First-principles data

NiAs-type SnIr by DFT (r2SCAN) => average DOS within approximately ±0.2 eV of the Fermi level 0.371 states/eV per atom, mean Fermi velocity ⟨vF⟩ 8.431 10⁵ m/s, isotropic shear modulus μ (Hill approximation) 62.19 GPa, modulus of elasticity (Hill average) 166.6 GPa, elastic modulus C11 212.5 GPa, elastic modulus C12 146.0 GPa